Computed values

DFT (r2SCAN) predicts that the Co3Fe2(001) surface [I4/mmm] has a work function of 4.0 eV.
DFT (r2SCAN) gives the Hg7CaTl24Br40(101) surface [I-4m2] a surface energy of 0.1 J/m².